First-principles data

## AgNi3Ru2 (P4/mmm)
PBEsol+SOC results
density of electronic states g(E) within roughly 0.2 eV on either side of the Fermi level: 1.323 states/eV per atom

## Hg2S4Se3Zn5 (R3m)
Stillinger-Weber (force field) results
Voigt–Reuss–Hill shear modulus: 27.91 GPa
aggregate Young's modulus Y (VRH): 74.48 GPa
second-order elastic constant C11: 110.0 GPa
second-order elastic constant C12: 55.97 GPa
second-order elastic constant C13: 54.52 GPa
second-order elastic constant C33: 125.8 GPa

## Cs2F6KNa3 (C2)
DFT-PBEsol results
θD^el: 243.3 K

## KS2Y (R-3m), biaxially strained by +2% in the (11-20) plane
DD-r2SCANH results
theoretical smallest direct gap: 4.862 eV

## HfPtS8Sn2 (C2/m)
DD-r2SCANH+SOC results
theoretical band gap Eg: 1.8 eV

## Al5Pt4Rh (P4/mmm)
DFT-r2SCAN results
atomic volume: 14 Å³/atom

## AuCoSr4 (P4/mmm)
PBEsol+DMFT results
largest paramagnetic-state d-shell local moment at long times: 1.030 μB
instantaneous d-shell moment (maximum over sites): 1.383 μB
mass enhancement m*/m: 2.135

## InLu2OSc (P4/mmm)
optB88-vdW results
atomic volume: 19 Å³/atom

## AsAuP (P3m1)
DFT-r2SCAN results
remark: without LO-TO splitting
ω_max(Γ): 288 cm⁻¹

## AuClCs4I2 (P2/m)
AM05 results
remark: doubtful: it includes the strain energy of another functional's geometry
formation energy from the elements: -1.3 eV per atom

## L12 AgPt3 (Pm-3m), +1.6% strain applied along the [001] axis
HSEsol results
remark: without LO-TO splitting
ω_max(Γ): 211 cm⁻¹

## Cd2Se2TeZn (I-4m2)
Stillinger-Weber (force field) results
atomic volume: 28 Å³/atom